| formula | symmetry | case | method | remark | defect formation enthalpy ΔHf [eV] |
|---|---|---|---|---|---|
| YGa2N3 | P3m1 | neutral Y vacancy, 24-atom cell, from the pure elements | PBEsol | doubtful: it includes the strain energy of another functional's geometry | 4.43 |
| ordered Hf0.2Zr0.8N | C2/m | neutral Zr vacancy defect (site 1 of 2), 30-atom cell, μi = μi(pure element) | rev-vdW-DF2 | doubtful: it includes the strain energy of another functional's geometry | 2.91 |